Simulation summary

| crystal | symmetry | case | method | defect formation energy [eV] |
|---|---|---|---|---|
| orthorhombic ordered In0.75Al0.25P0.25Sb0.75 | Pmm2, No. 25 | Sb_{In}^0 (site 3 of 3), 32-atom cell, from the pure elements | r2SCAN | 1.90 |